| formula | case | method | remark | result |
|---|---|---|---|---|
| Hf$_{2}$Si$_{2}$O$_{5}$N$_{2}$ with an amorphous structure | reaction Si-O + H2O → Si-OH + H-O of one molecule with one Si-O bond, at one 1.7 Å bond picked as typical, with the attacked Si bonded to 3 O and 1 N, and the leaving O to 2 Si and 1 Hf at angles of 121° and 127° to the bond, at the transition state | r²SCAN+rVV10 | a learned potential made the glass; other bonds change too | imaginary frequency ν‡ with the rest of the glass network frozen 105 cm^-1; separation between the Si under attack and the departing O 3.13 Å; distance of the molecule's oxygen atom from the attacked silicon atom 2.42 Å; distance d(O–H) between the molecule's O and the H being transferred 1.32 Å; r(leaving O···transferred H) 1.07 Å |
| amorphous In-Ga-Zn oxide (In:Ga:Zn = 5:1:6) | O atom (bonded to 2 In and 3 Zn; 3.44 Å from the defect) at interstitial H (charge -1; as H on metal; nearest metals In at 1.9 Å, Zn at 1.9 Å, Zn at 3.0 Å, In at 3.1 Å and In at 3.3 Å) | LAK on r²SCAN geometries | such values missed their lab check; a learned potential made the glass; usually not the lowest form at this charge | ¹⁷O quadrupole coupling C_Q (eQV_zz/h) 1.53 MHz |